## BaBe2O8V2 (P-1)
r²SCAN+rVV10 results
calculated band gap: 2.97 eV

## EuMg2Al2N4 (Cm)
r2SCAN results
calculated band gap: 0.09 eV